[LAK on r2SCAN geometries] non-crystalline InGaZnO4 formed by cooling at 270 kelvin per picosecond, Zn atom (bonded to 4 O; to 5 O without the defect; 2.58 Å from the defect) at interstitial H (charge -1; as a hydroxyl; nearest metals Zn at 2.5 Å, Ga at 2.6 Å, Zn at 2.6 Å, Ga at 2.8 Å and In at 2.8 Å) (remark: such values missed their lab check; a learned potential made the glass; it may ionize in a larger cell; metals trap two of the electrons, and in HSE06 such forms are almost never as stable as charge +1): quadrupole coupling C_Q of ⁶⁷Zn = 19.7 MHz
[DFT (r2SCAN)] amorphous oxide of In and Zn in the atomic ratio 1:1, Zn atom (bonded to 4 O at 1.92 to 2.05 Å) (the higher in coupling of 2 such), defect-free, melt-quenched sample 2 (remark: such values missed their lab check; a learned potential made the glass): quadrupole coupling C_Q of ⁶⁷Zn = 23.7 MHz, field-gradient asymmetry η = 0.58
[LAK on r2SCAN geometries] amorphous In-Zn oxide (In:Zn = 1:3), Zn atom (bonded to 4 O; 3.78 Å from the defect) at an O vacancy holding one H (charge +1; as H on metal; the missing O was bonded to 1 In and 3 Zn; nearest metals Zn at 2.0 Å, Zn at 2.0 Å, In at 2.4 Å, Zn at 2.4 Å and Zn at 3.2 Å) (remark: such values missed their lab check; a learned potential made the glass): quadrupole coupling C_Q of ⁶⁷Zn = -12.6 MHz
[LAK on r2SCAN geometries] non-crystalline In–Ga–Zn oxide with [In]:[Ga]:[Zn] = 5:1:6, Zn atom (bonded to 4 O at 1.98 to 2.08 Å), defect-free, melt-quenched sample 4 (remark: such values missed their lab check; a learned potential made the glass): quadrupole coupling C_Q of ⁶⁷Zn = 12.9 MHz
[LAK on r2SCAN geometries] amorphous Ga-Zn oxide (Ga:Zn = 1:2), Zn atom (bonded to 4 O; 2.51 Å from the defect) at interstitial H (charge -1; as a hydroxyl; nearest metals Zn at 2.4 Å, Ga at 2.5 Å, Zn at 2.5 Å, Zn at 2.5 Å and Ga at 3.0 Å) (remark: such values missed their lab check; a learned potential made the glass; metals trap two of the electrons, and in HSE06 such forms are almost never as stable as charge +1): quadrupole coupling C_Q of ⁶⁷Zn = -15.9 MHz
[DFT (r2SCAN)] amorphous oxide of Ga and Zn in the atomic ratio 1:5, Zn atom (bonded to 4 O; 2.58 Å from the defect) at interstitial H (charge -1; as H on metal; nearest metals Zn at 1.7 Å, Zn at 1.8 Å, Zn at 2.6 Å, Zn at 3.3 Å and Zn at 3.3 Å) (remark: such values missed their lab check; a learned potential made the glass; usually not the lowest form at this charge): quadrupole coupling C_Q of ⁶⁷Zn = -17.2 MHz, field-gradient asymmetry η = 0.46
[LAK on r2SCAN geometries] non-crystalline In–Ga–Zn oxide with [In]:[Ga]:[Zn] = 1:3:6, Zn atom (bonded to 4 O; 3.11 Å from the defect) at an O vacancy holding one H (charge +1; as H on metal; the missing O was bonded to 2 Ga and 1 Zn; nearest metals Ga at 1.8 Å, Zn at 2.3 Å, Ga at 2.3 Å, Zn at 3.1 Å and Ga at 3.1 Å) (remark: such values missed their lab check; a learned potential made the glass): quadrupole coupling C_Q of ⁶⁷Zn = -22.3 MHz
[LAK on r2SCAN geometries] non-crystalline In–Ga–Zn oxide with [In]:[Ga]:[Zn] = 2:1:1, Zn atom (neighbours O at 1.90, 1.95 and 2.02 Å; H at 1.68 Å; nearest metal Zn at 2.63 Å; 1.68 Å from the defect) at interstitial H (charge -1; as H on metal; nearest metals Zn at 1.7 Å, Zn at 1.7 Å, In at 2.5 Å, Ga at 3.0 Å and Zn at 3.2 Å) (remark: such values missed their lab check; a learned potential made the glass; usually not the lowest form at this charge): quadrupole coupling C_Q of ⁶⁷Zn = -23.3 MHz, field-gradient asymmetry η = 0.45
[LAK on r2SCAN geometries] non-crystalline In–Ga–Zn oxide with [In]:[Ga]:[Zn] = 4:2:3, Zn atom (bonded to 5 O at 1.99 to 2.14 Å), defect-free, melt-quenched sample 1 (remark: such values missed their lab check; a learned potential made the glass): quadrupole coupling C_Q of ⁶⁷Zn = -10.3 MHz
[DFT (r2SCAN)] non-crystalline In–Ga–Zn oxide with [In]:[Ga]:[Zn] = 3:1:2, Zn atom (bonded to 4 O; 2.91 Å from the defect) at an O vacancy (charge 0; the missing O was bonded to 1 In, 1 Ga and 2 Zn; nearest metals Ga at 1.7 Å, In at 1.9 Å, Zn at 2.4 Å, Zn at 2.9 Å and Zn at 2.9 Å) (remark: such values missed their lab check; a learned potential made the glass; includes a lasting rearrangement of the glass): quadrupole coupling C_Q of ⁶⁷Zn = 19.5 MHz, field-gradient asymmetry η = 0.55
[DFT (r2SCAN)] non-crystalline In–Ga–Zn oxide with [In]:[Ga]:[Zn] = 1:1:2, Zn atom (bonded to 3 O at 1.92 to 2.08 Å), defect-free, melt-quenched sample 2 (remark: such values missed their lab check; a learned potential made the glass): quadrupole coupling C_Q of ⁶⁷Zn = 31.0 MHz, field-gradient asymmetry η = 0.87
[DFT (r2SCAN)] non-crystalline In–Ga–Zn oxide with [In]:[Ga]:[Zn] = 1:1:4, Zn atom (bonded to 4 O; 2.80 Å from the defect) at interstitial H (charge +1; as a hydroxyl; nearest metals Zn at 2.4 Å, Zn at 2.4 Å, Zn at 2.5 Å, Zn at 2.7 Å and Zn at 2.8 Å) (remark: such values missed their lab check; a learned potential made the glass): quadrupole coupling C_Q of ⁶⁷Zn = 22.7 MHz, field-gradient asymmetry η = 0.51
[HSE06 on r2SCAN geometries] amorphous oxide of In and Zn in the atomic ratio 1:2, Zn atom (bonded to 4 O; 3.94 Å from the defect) at interstitial H (charge -1; as H on metal; nearest metals Zn at 1.6 Å, In at 1.9 Å, Zn at 2.7 Å, Zn at 2.8 Å and Zn at 2.8 Å) (remark: such values missed their lab check; a learned potential made the glass; the structure isn't a minimum in HSE06; usually not the lowest form at this charge): quadrupole coupling C_Q of ⁶⁷Zn = 26.4 MHz
[HSE06 on r2SCAN geometries] non-crystalline In–Ga–Zn oxide with [In]:[Ga]:[Zn] = 3:1:1, Zn atom (bonded to 4 O; 2.85 Å from the defect) at interstitial H (charge +1; as a hydroxyl; nearest metals Ga at 2.4 Å, Zn at 2.7 Å, Zn at 2.8 Å, Zn at 2.9 Å and Ga at 3.0 Å) (remark: such values missed their lab check; a learned potential made the glass): quadrupole coupling C_Q of ⁶⁷Zn = 28.8 MHz
[DFT (r2SCAN)] amorphous In-Ga-Zn oxide (In:Ga:Zn = 2:1:2), Zn atom (bonded to 4 O; 2.79 Å from the defect) at interstitial H (charge -1; as a hydroxyl; nearest metals In at 2.6 Å, In at 2.6 Å, Zn at 2.7 Å, Zn at 2.8 Å and Zn at 3.0 Å) (remark: such values missed their lab check; a learned potential made the glass; it may ionize in a larger cell; metals trap two of the electrons, and in HSE06 such forms are almost never as stable as charge +1; includes a lasting rearrangement of the glass): quadrupole coupling C_Q of ⁶⁷Zn = 41.4 MHz, field-gradient asymmetry η = 0.26